Calculated properties

Compound	Space group	Case	Theory	Remark	Result
interstitial Zn in amorphous BN with sp²-hybridized bonding	-	cell average, taking the minimum-energy configuration from each cell	HSE06 on r2SCAN geometries	not checked against measurements; the glass is a bond-switching model	E(+2/0) - E_VBM 1.04 eV
hydroxylated (0001) surface of α-Al2O3 at a bridging OH coverage of 15.3 nm⁻²	-	band of the bend of OH bonded to two Al and Hf (mixed with the skeletal bend at CH bonded to two C; the 3rd highest in wavenumber of 3 such; 3 modes per cell) at the reacting site after the step O-H* + Hf(MeCp)2Me(OMe) → O-Hf(MeCp)2(OMe)* + CH4, supercell cross-section 1.4 nm²	r2SCAN+rVV10	not checked against measurements; the product may have lower forms	IR intensity per cell with the field normal to the surface 30 km/mol
W on an outer site of N in free-standing monolayer WSi2N4	-	-	HSE06	not checked against measurements	formation energy when neutral (from bcc W and N2 gas) 8.71 eV
Ti4P3	I-43d	structure optimized with r2SCAN	HSE06 + Boltzmann transport with a constant relaxation time	the same calculation in r2SCAN missed its lab check on Hall coefficients for a constant mean free path	ordinary low-field Hall coefficient RH at 295 K (negative for electrons) -1.75 ×10⁻¹⁰ m³/C
Ca2Ni3Ge2	Pmma	r²SCAN geometry, b < c < a setting	PBEsol + Boltzmann transport with a constant mean free path	not checked against measurements	relative resistivity change in a transverse magnetic field (orbital effect, averaged over three axes, B times mean free path of 100 T nm) 2.6 %; relative resistivity change in a transverse magnetic field (orbital effect, averaged over three axes, B times mean free path of 1000 T nm) 54 %; orbital contribution to the longitudinal magnetoresistance at Bλ = 100 T nm, averaged over x, y and z 1.4 %; orbital contribution to the longitudinal magnetoresistance at Bλ = 1000 T nm, averaged over x, y and z 18 %
SiHN(C(CH3)(NCH3))(CH3) adsorbed on Ni(111)	-	-	optB88-vdW//rev-vdW-DF2	the same calculation in rev-vdW-DF2 missed its lab check	formation energy relative to CH4(g), NH3(g), SiH4(g) and H2(g) 1.95 eV
hydroxylated α-cristobalite SiO2(101) (4.9 OH/nm², single silanols)	-	etch step (*O)3Ge(OH) + HCl(g) → (*O)3GeCl + H2O(g) (HCl replacing OH; Ge in place of the reacting Si atom), supercell cross-section 1.63 nm²	HSE06-D3(BJ)//r2SCAN+rVV10 with a ωB97M-V cluster correction	not checked against measurements	reactant adsorption energy (negative if bound) -0.34 eV; reaction energy ΔEr (free reactants → free products) -0.15 eV; reaction energy before product desorption (relative to isolated reactants) -0.49 eV; desorption energy of the gas-phase product 0.35 eV
bare (001)-oriented C54 TiSi2 compared to amorphous SiO2 having 4.1 OH sites per square nanometer	-	initial uptake of HfCl4 after the inhibitor trimethoxy(propyl)silane (100 Pa; a full layer wherever it stays), precursor partial pressure 10 Pa	transition-state theory on optB88-vdW//r2SCAN+rVV10 (no better than guessing on published processes)	r2SCAN+rVV10 missed its lab check on sticking probabilities; first steps on ideal surfaces, not a film's selectivity; one patch of a glass that a learned potential made; the slab has a lower form; this approach missed its lab check on selectivity; uptake on TiSi2(001) is rough	orders of magnitude in uptake-rate ratio, TiSi2(001) over SiO2, at 150 °C 0.0; orders of magnitude in uptake-rate ratio, TiSi2(001) over SiO2, at 250 °C 7.7; orders of magnitude in uptake-rate ratio, TiSi2(001) over SiO2, at 350 °C 7.3
NH3-mediated hydrolytic cleavage of the Si–Si bond of the silicon model cluster Si(SiH3)F2-SiH3 in water	-	3 additional explicit water molecules, 1 M etchant, associative pathway, not the lowest path found	ωB97M-V/SMD//B3LYP-D4	this method missed its lab check	activation free energy at 25 °C (largest rise from the reactants or any earlier minimum) 48.5 kJ mol⁻¹
BaMgGe	P4/nmm	r2SCAN structure	LAK + Boltzmann transport with a constant mean free path	not checked against measurements; its Fermi surface is small, so slight doping could change this greatly	relative resistivity change in a transverse magnetic field (orbital effect, averaged over three axes, B times mean free path of 100 T nm) 3.1 %; relative resistivity change in a transverse magnetic field (orbital effect, averaged over three axes, B times mean free path of 1000 T nm) 96 %; orbital contribution to the longitudinal magnetoresistance at Bλ = 100 T nm, averaged over x, y and z 0.86 %; orbital contribution to the longitudinal magnetoresistance at Bλ = 1000 T nm, averaged over x, y and z 6.6 %
α-zinc phosphide	P4_2/nmc	-	rev-vdW-DF2	not checked against measurements	enthalpy of formation at 298 K from solid Zn and black phosphorus (harmonic approximation) -0.190 eV atom⁻¹
amorphous hydrogenated silicon carbonitride (a-SiCN:H) containing 21 at.% hydrogen (Si46N32C26H28 model)	-	reaction Si-N + H2O → Si-OH + H-N of one molecule with one Si-N bond, for one typical Si–N bond of length 1.79 Å, Si bound to 3 N and 1 C, departing N bound to 3 Si, Si–N–Si angles of 116° and 120° to this bond	transition-state theory on r2SCAN+rVV10	not checked against measurements; the glass is a bond-switching model; this glass's gap and easiest reactions may be those of defects; the attacked bond doesn't fully break; a higher saddle may lie on the way; no tunnelling or back reaction	common logarithm of the rate constant in s⁻¹ at T = 400 °C, given a molecule neighboring the bond -1.8; log₁₀ k_eff (effective rate per bond in s⁻¹, equilibrium with 1 bar gas, 400 °C) -5.9; common logarithm of the rate constant in s⁻¹ at T = 900 °C, given a molecule neighboring the bond 4.2; log₁₀ k_eff (effective rate per bond in s⁻¹, equilibrium with 1 bar gas, 900 °C) -1.3